chlorine-terminated m-HfO2(-111) with a Cl surface density of 9.2 nm⁻², reaction HfI4* → Hf vacancy + HfI4(g) at a top Hf atom (originally bonded to 4 O and 3 Cl), 1.31 nm² surface cell | RPBE//r²SCAN+rVV10 (remark: not checked against measurements; includes the strain of a crowded layer; may include a rearrangement of the surface) | desorption energy of the volatile etch product -0.20 eV